{"compound": "rhombohedral Sc5N4", "space_group": "R-3m", "method": "PBEsol", "C33 [GPa]": 278.8, "C44 [GPa]": 63.14, "Hill-averaged Poisson ratio": 0.239}
{"compound": "orthorhombic strontium zinc oxide (SrZnO2)", "space_group": "Pna21", "system": "(010) surface, 10.8 Å thick film", "method": "HSE06", "remark": "doubtful: it includes the strain energy of another functional's geometry", "surface energy per unit area [J/m2]": 0.69}
{"compound": "orthorhombic VCrB2", "space_group": "Amm2", "system": "Ti substituting for vanadium, 1 in every 7 substituted", "method": "PBEsol", "mean density of states in a window of roughly ±0.4 eV centred on EF [states/eV per atom]": 0.510}
{"compound": "rinneite (K3NaFeCl6)", "system": "Sr substituting for K, 1 in every 12 substituted", "method": "r2SCAN", "net spin magnetization integrated over the cell [Bohr magnetons]": 15, "largest local magnetic moment (spin contribution) [Bohr magnetons]": 3.471}
{"compound": "tetragonal Mg12RhIn3", "space_group": "P4/mmm", "system": "Ga substituting for In (site 2 of 2), 1 in every 6 substituted", "method": "PBEsol+DMFT", "max. long-lived d moment (PM state) [Bohr magnetons]": 0.029, "largest instantaneous d-shell magnetic moment [Bohr magnetons]": 0.939}
{"compound": "Sr2PdAuIn4", "space_group": "Amm2", "system": "Pt substituting for Pd, 1 in 4", "method": "SCAN+rVV10", "remark": "doubtful: it includes the strain energy of another functional's geometry", "energy of substitution [eV]": -0.48}
{"compound": "cubic LaCu4In", "space_group": "F-43m", "system": "K substituting for La, 1 in every 4 substituted", "method": "HSE06", "remark": "doubtful: it includes the strain energy of another functional's geometry", "energy of substitution [eV]": 2.84}
{"compound": "trigonal La3Rh2In3", "space_group": "P31m", "method": "PBEsol", "mean density of states in a window of roughly ±0.4 eV centred on EF [states/eV per atom]": 0.747}
{"compound": "EuCd2Sb2", "space_group": "P-3m1", "system": "(0001) surface, 7.4 Å film", "method": "r2SCAN", "largest local magnetic moment (spin contribution) [Bohr magnetons]": 6.587}
{"compound": "hexagonal TaSnSe2", "space_group": "P-6m2", "system": "(11-20) surface, 6.8 Å thick film", "method": "r²SCAN+SOC", "E_vac − EF [eV]": 4.39}
{"compound": "MgRh3In2", "space_group": "P4/mmm", "system": "(110) surface, 4.5 Å film", "method": "r2SCAN", "mean distance to the closest neighbouring atom [Å]": 2.695, "height difference between the highest and lowest nuclei in the film [Å]": 2.680, "smallest interatomic separation [Å]": 2.657}
{"compound": "triclinic BiCrS3", "space_group": "P-1", "method": "r2SCAN", "largest local magnetic moment (spin contribution) [Bohr magnetons]": 2.962}
{"compound": "orthorhombic Ce2Mn3FeGe4", "space_group": "C222", "method": "PET-OMat-S (machine-learned potential)", "bulk modulus B0 [GPa]": 100}
{"compound": "orthorhombic Cu2SiS3", "space_group": "Cmc21", "system": "Ag substituting for Cu, 1 in every 12 substituted", "method": "HSE06", "computed widest DOS gap near the Fermi level EF [eV]": 2.509, "computed electronic gap between occupied and empty levels [eV]": 2.509, "measured": "undoped Cu2SiS3 (phase not stated): band gap = 2.56 eV"}
{"compound": "rhombohedral nickel trifluoride (NiF3)", "space_group": "R-3", "system": "(11-20) surface, 4.8 Å thick film", "method": "HISS", "net magnetization [μB/atom]": 0.25}
{"compound": "tetragonal GeSi4", "space_group": "I-4m2", "system": "P substituting for Ge, 1 in every 10 substituted", "method": "r2SCAN", "computed widest DOS gap near the Fermi level EF [eV]": 0.696, "computed electronic gap between occupied and empty levels [eV]": 0.000, "measured": "Si0.8Ge0.2 (alloy, amorphous): optical gap = 1.62 eV (film, hydrogenated (a-Si1-xGex:H), glow discharge)"}
{"compound": "tetragonal Ir3Rh2", "space_group": "I4/mmm", "system": "Mn substituting for Rh, 1 in every 10 substituted", "method": "HSEsol", "mean density of states in a window of roughly ±0.4 eV centred on EF [states/eV per atom]": 0.752, "spin polarization around the Fermi energy [%]": 3.02, "net spin magnetization integrated over the cell [Bohr magnetons]": 3.643, "largest local magnetic moment (spin contribution) [Bohr magnetons]": 4.107}
{"compound": "TiV2Cr", "space_group": "P4/mmm", "system": "(110) surface, 8.3 Å film", "method": "LDA", "mean density of states in a window of roughly ±0.2 eV centred on EF [states/eV per atom]": 1.141}
{"compound": "tetragonal SrZrPt2", "space_group": "P4/mmm", "system": "(110) surface, 9.6 Å thick film", "method": "HISS", "mean density of states in a window of roughly ±0.2 eV centred on EF [states/eV per atom]": 0.473}
{"compound": "monoclinic CaAg2ZnF8", "space_group": "C2/m", "system": "neutral interstitial Cu, calculated in a cell of 24 atoms", "method": "r2SCAN", "displacement d_max of the most displaced host atom [Å]": 0.741}
{"compound": "tetragonal Ba4PBiO", "space_group": "I4mm", "method": "r2SCAN", "a [Å]": 5.179, "c [Å]": 18.37, "mass density [g/cm³]": 5.426, "mean distance to the closest neighbouring atom [Å]": 2.904, "smallest interatomic separation [Å]": 2.535}
{"compound": "SiC2N4", "space_group": "Pn-3m", "system": "Ni substituting for C, 1 in 16", "method": "HSE06", "a [Å]": 6.654, "avg. dopant–NN distance (2 neighbors) [Å]": 1.605, "volume change per atom [%]": 0.771}
{"compound": "W3Si5C8", "space_group": "Cm", "method": "HSE12", "mean density of states in a window of roughly ±0.4 eV centred on EF [states/eV per atom]": 0.133}
{"compound": "trigonal Cd5HgS3Se3", "space_group": "P3m1", "system": "neutral antisite Cd on the Hg sublattice, 48 atoms per supercell, pure elements as reference", "method": "PET-OMAD-S (machine-learned potential)", "formation energy [eV]": -0.75}
{"compound": "Sc4Ga2O", "space_group": "I4/mmm", "system": "(100) surface, 10.4 Å film", "method": "r²SCAN+D3(BJ)-ATM", "mean density of states in a window of roughly ±0.2 eV centred on EF [states/eV per atom]": 0.689}
{"compound": "triclinic HfNb5C4", "space_group": "P-1", "system": "neutral interstitial Hf, calculated in a cell of 30 atoms", "method": "r²SCAN+SOC", "mean density of states in a window of roughly ±0.4 eV centred on EF [states/eV per atom]": 0.382}
{"compound": "tetragonal SrMg2Rh2", "space_group": "I4/mmm", "method": "PBEsol", "bulk modulus B0 [GPa]": 70}
{"compound": "hexagonal silica (SiO2)", "space_group": "P6322", "system": "Cr substituting for Si, 1 in every 12 substituted", "method": "HSE06", "a [Å]": 5.094, "c [Å]": 8.626, "avg. dopant–NN distance (4 neighbors) [Å]": 1.742, "volume change per atom [%]": 1.438}
{"compound": "cubic LiRh4GaO8", "space_group": "F-43m", "system": "neutral antisite Ga on the Rh sublattice, calculated in a cell of 56 atoms", "method": "HSE06", "computed widest DOS gap near the Fermi level EF [eV]": 2.650, "computed electronic gap between occupied and empty levels [eV]": 2.650}
{"compound": "tetragonal MgLa14Bi", "space_group": "P4/mmm", "system": "neutral vacancy on the La sublattice (site 3 of 5), calculated in a cell of 32 atoms", "method": "r²SCAN+D3(BJ)+SOC", "mean density of states in a window of roughly ±0.4 eV centred on EF [states/eV per atom]": 1.414}
{"compound": "tetragonal LaYCu2O2Te2", "space_group": "P4mm", "method": "GW (G0W0@HSE06)", "computed widest DOS gap near the Fermi level EF [eV]": 2.104, "computed electronic gap between occupied and empty levels [eV]": 2.104}
{"compound": "tetragonal NaCd2InS4", "space_group": "I-42m", "system": "(100) surface, 15.1 Å thick film", "method": "HISS", "CBM depth below vacuum [eV]": 4.29}